{"compound": "O6 Te1 Ti1 Zn1", "space_group": "P312", "method": "r2SCAN", "remark": "doubtful", "harmonic average of the effective mass of holes over crystal directions [m_e]": 2.857}
{"compound": "Bi1 Cu1 O2", "space_group": "C2/m", "method": "PBEsol", "harmonic average of the effective mass of holes over crystal directions [m_e]": 1.712, "G_VRH [GPa]": 17.18, "VRH Young's modulus [GPa]": 47.27, "Voigt-Reuss-Hill Poisson ratio ν_VRH": 0.376, "polycrystalline longitudinal sound velocity [km/s]": 3.390}
{"compound": "Ca2CdO3", "space_group": "Immm", "method": "r2SCAN", "remark": "doubtful", "harmonic average of the effective mass of holes over crystal directions [m_e]": 1.165}
{"compound": "Cl6 Rb1 Sr1 Tl1", "space_group": "P312", "method": "r2SCAN+D4", "remark": "doubtful", "harmonic average of the effective mass of holes over crystal directions [m_e]": 7.221}
{"compound": "Al1 P1 S2 Se2", "space_group": "C2", "method": "r2SCAN", "remark": "doubtful", "harmonic average of the effective mass of holes over crystal directions [m_e]": 1.225}
{"compound": "La6 N2 O2 S3 Se1", "space_group": "Cm", "method": "r2SCAN+D3(BJ)-ATM", "remark": "doubtful", "harmonic average of the effective mass of holes over crystal directions [m_e]": 2.823}
{"compound": "As1 F1 S5", "space_group": "P1", "method": "LDA", "harmonic average of the effective mass of holes over crystal directions [m_e]": 0.611}
{"compound": "BaCa2SiO5", "space_group": "P-42m", "method": "r2SCAN+D4", "remark": "doubtful", "harmonic average of the effective mass of holes over crystal directions [m_e]": 0.891}
{"compound": "C1 F1 O3 Rb3", "space_group": "P63/m", "method": "PBEsol", "remark": "doubtful", "harmonic average of the effective mass of holes over crystal directions [m_e]": 4.407}
{"compound": "LiCaP", "space_group": "P-6m2", "method": "r2SCAN", "remark": "doubtful", "harmonic average of the effective mass of holes over crystal directions [m_e]": 0.841}
{"compound": "Ag2 Se1 Te2 Ti1", "space_group": "Cmc21", "method": "r2SCAN", "harmonic average of the effective mass of holes over crystal directions [m_e]": 0.490}
{"compound": "Lu1 O8 Sc1 V2", "space_group": "I-4", "method": "optB88-vdW", "harmonic average of the effective mass of holes over crystal directions [m_e]": 2.027}